Computed values

crystal	system	method	remark	avg. ⁶⁷Zn QCC magnitude (C_Q, all sites) [MHz]	mean zinc-67 quadrupolar coupling magnitude C_Q for the 21 atoms with 4 oxygen nearest neighbours [MHz]
amorphous InGaZnO4	24 Zn atoms, defect-free, quenched sample 2	LAK on r²SCAN geometries	such values missed their lab check; a learned potential made the glass	23.9	25.3